Simulation summary

Q: What does rVV10 give for C4Cl6 (C2/m)?
A: The formation energy per atom is 0.02 eV per atom.

Task: estimate the PET-MAD-S 1.6 (machine-learned potential) result for AlB2N2P (P3m1).
Answer: formation energy per atom -0.72 eV per atom

Q: What does r2SCAN+rVV10 give for PbAsSe (Pnna)?
A: The formation energy per atom is -0.04 eV per atom.

Q: What does HSE06 give for MnRh4Au (P-1) (remark: doubtful: it includes the strain energy of another functional's geometry)?
A: The formation energy per atom is -0.09 eV per atom.